DFT results

compound & space group & system & method & remark & result \\
\hline
cubic CoIr$_{3}$ & #221 & biaxially strained by +2.4% in the (001) plane & PET-OMAD-S (machine-learned potential) & - & E$_{strained}$ − E$_{unstrained}$ 27.46 meV/atom; half-trace of the in-plane stress tensor (compression negative) 13.34 GPa \\
rhombohedral As$_{3}$B$_{7}$Sb$_{4}$ & #146 & biaxially strained by -2.4% in the (0001) plane & DFT-r2SCAN & doubtful: two programs disagree under PBEsol & E$_{strained}$ − E$_{unstrained}$ 19.28 meV/atom \\
orthorhombic AuSr$_{4}$Zn$_{3}$ & #25 & biaxially strained by -3% in the (001) plane & DFT-r2SCAN & doubtful & E$_{strained}$ − E$_{unstrained}$ 6.899 meV/atom \\
rhombohedral MgNi$_{9}$Y$_{2}$ & #160 & biaxially strained by +0.75% in the (10$\bar{1}$0) plane & SevenNet-0 (machine-learned potential) & - & E$_{strained}$ − E$_{unstrained}$ 0.997 meV/atom; half-trace of the in-plane stress tensor (compression negative) 1.518 GPa \\